DFT results

LDA on r2SCAN+rVV10 geometries run on a shorted capacitor of polar (Pca21) HfO2 (001) between Ti-ended TiN(111) electrodes, 8 cation planes thick, rock-salt TiN strained to fit the film, abrupt single-domain model, polarization counted from cubic fluorite, with 1/2 O added for each outermost cation at its top interface, polarized away from the top interface (remark: not checked against measurements) finished: normal component of the electric field within the film (negative if directed against the polarisation) = 1.8 MV/cm
r2SCAN+rVV10 run on a shorted capacitor of polar (Pca21) Hf0.5Zr0.5O2 (001) between Mo(110) electrodes, 8 cation planes thick, ordered alloy, bcc Mo strained to fit the film, abrupt single-domain model, polarization counted from cubic fluorite, with Sr in place of all the outermost cations and 1 O removed for each outermost cation at its top interface, polarized away from the top interface (remark: not checked against measurements) finished: normal component of the electric field within the film (negative if directed against the polarisation) = -4.0 MV/cm